DFT results

second transition state in the aqueous cleavage of the Ge-Si bond of Ge(SiH3)(OH)2-SiH3 (a cluster model of SiGe) by OH⁻ with N(CH3)4⁺, 3 further explicit waters, etchant at 1 mol/L, its parts already together, associative path; at this point: Ge-Si breaks by B3LYP-D4/C-PCM => length of the Ge–Si bond to the leaving group 3.368 Å, imag. freq. (abs. value) 39 cm-1
second intermediate in the aqueous oxidation of the Ge-Si bond of Ge(OSiH3)2(SiH3)-SiH3 (a cluster model of SiGe under its native oxide) by peracetic acid, 3 further explicit waters, etchant at 1 mol/L, multistep oxidation; at this point: with the bond whole by B3LYP-D4/C-PCM => length of the Ge–Si bond to the leaving group 2.457 Å